Computed values

aqueous-phase rupture of the Si–O linkage in Si(OH)₃-OGe(OH)₃, a cluster mimicking the oxide on SiGe, by H₃PO₄ in the presence of H₃O⁺ (associative route in 1 M pre-associated etchant with 3 extra explicit solvent waters) was studied in LC-ωPBE-D3(BJ)/SMD//B3LYP-D4 (remark: this method missed its lab check; the change with temperature is unreliable), where its log₁₀(k_TST/s⁻¹) per bond (80 °C, [preassociated etchant] = 1 M) equals 2.6 and its log₁₀(k_TST/s⁻¹) per bond (160 °C, [preassociated etchant] = 1 M) equals 2.3.